## MgSnSb2 [R3m], Cu-for-Mg substitution, x_Cu = 25%
DFT-PBEsol results
density of states within about 0.4 eV of the Fermi level: 0.282 states/eV per atom